Calculated properties

formula & symmetry & case & theory & result \\
\hline
Zn$_2$Cu$_3$O$_5$ & P2, #3 & - & r²SCAN & crystal density 5.94 g/cc; ΔE vs. competing phases 38 meV per atom; cohesive energy E$_c$ 3.96 eV atom⁻¹ \\
Sr3AuPO2 & P4mm & - & r²SCAN & crystal density 5.08 g/cc; ΔE vs. competing phases 223 meV per atom; cohesive energy E$_c$ 4.48 eV atom⁻¹ \\
Ti5Si2O & C2/m & - & r²SCAN & crystal density 4.63 g/cc; ΔE vs. competing phases 47 meV per atom; cohesive energy E$_c$ 5.67 eV atom⁻¹; DOS(E$_F$) 0.52 per eV per atom \\
SbAsSe$_4$ & P2$_1$, #4 & - & r2SCAN+rVV10 & crystal density 5.29 g/cc; ΔE vs. competing phases 10 meV per atom; cohesive energy E$_c$ 2.95 eV atom⁻¹ \\
Re$_2$CrO$_2$F$_7$ & C2/c, #15 & - & r2SCAN+U & crystal density 6.31 g/cc; ΔE vs. competing phases 69 meV per atom \\
Mo$_2$MgSe$_7$ & P2$_1$, #4 & - & r2SCAN+rVV10 & crystal density 5.47 g/cc; ΔE vs. competing phases 56 meV per atom; cohesive energy E$_c$ 3.97 eV atom⁻¹ \\
InNiTlI$_6$ & P-1, #2 & - & r2SCAN+U & crystal density 4.67 g/cc; ΔE vs. competing phases 17 meV per atom \\
MgPdSb2Te2 & P21 & no spin & r2SCAN+rVV10 & crystal density 6.72 g/cc; cohesive energy E$_c$ 3.18 eV atom⁻¹; DOS(E$_F$) 0.249 per eV per atom \\
ScFe2Sn & I4/mmm & - & r²SCAN & crystal density 7.12 g/cc; cohesive energy E$_c$ 4.19 eV atom⁻¹; DOS(E$_F$) 0.90 per eV per atom \\
Sr2LaCoO5 & Pna21 & - & r2SCAN+U & crystal density 5.57 g/cc; ΔE vs. competing phases 32 meV per atom \\
Zr2SnO6 & P21/c & - & r2SCAN+rVV10 & crystal density 6.12 g/cc; ΔE vs. competing phases 49 meV per atom; cohesive energy E$_c$ 6.75 eV atom⁻¹ \\
LaCu$_3$O$_5$C & Pcca, #54 & - & r2SCAN+rVV10 & crystal density 5.25 g/cc; ΔE vs. competing phases 90 meV per atom; cohesive energy E$_c$ 5.49 eV atom⁻¹ \\
La$_2$SbO$_5$ & P2$_1$/c, #14 & - & r2SCAN+rVV10 & crystal density 6.50 g/cc; ΔE vs. competing phases 64 meV per atom; cohesive energy E$_c$ 6.18 eV atom⁻¹ \\
Sn$_2$BeN$_2$ & P2$_1$, #4 & - & r2SCAN+rVV10 & crystal density 5.63 g/cc; ΔE vs. competing phases 189 meV per atom; cohesive energy E$_c$ 4.33 eV atom⁻¹ \\
Ba2MoN2 & P-1 & - & r²SCAN & crystal density 5.41 g/cc; ΔE vs. competing phases 147 meV per atom; cohesive energy E$_c$ 4.58 eV atom⁻¹; DOS(E$_F$) 0.19 per eV per atom \\
Co$_4$MnTiGe$_2$ & Amm2, #38 & - & r²SCAN & crystal density 8.34 g/cc; ΔE vs. competing phases 82 meV per atom; cohesive energy E$_c$ 4.63 eV atom⁻¹; DOS(E$_F$) 0.31 per eV per atom \\